Simulation summary

cubic K2PtBr6 (space group Fm-3m) by DFT (PBEsol) (remark: doubtful) => harmonic mean of the directional hole effective masses 1.002 m_0
MgZn5O6 (space group P3m1), +2% (0001) biaxial strain, out-of-plane dimension fixed by PET-OMAD-S (machine-learned potential) => strain energy Es 9.068 meV per atom, half-trace of the in-plane stress tensor (compression negative) 5.916 GPa
CuZnO2 (space group P4/mmm) by DFT (PBE) => density 6.751 g/cm3, mean nearest-neighbour distance 2.146 Å, unit cell dimension a 3.035 Å, unit-cell parameter c 4.296 Å, ⟨d⟩ from the Cu site to its 6 NNs 2.147 Å
MgY2GeO6 (space group P4/mmm) by MACE-MPA-0 (machine-learned potential) => cell volume per atom 11.1 A^3/atom
ordered TiS0.75Se1.25 (space group P3m1) by DFT (r2SCAN) => calculated VBM–CBM gap 0.00 eV
rutile HfO2, +1.5% (001) biaxial strain by DFT (LDA) => lowest zone-center optical phonon frequency (negative if imaginary) 100.3 cm^-1
ordered CuI0.25Cl0.75 (space group P-43m), -1% (111) biaxial strain by MACE-MPA-0 (machine-learned potential) => cell volume per atom 21.8 A^3/atom
Rh (space group Fm-3m), at 2.5 GPa by DFT (r2SCAN) => density of states within about 0.2 eV of the Fermi energy 1.262 states/eV per atom, mean magnitude of the group velocity on the Fermi surface 6.323 10⁵ m/s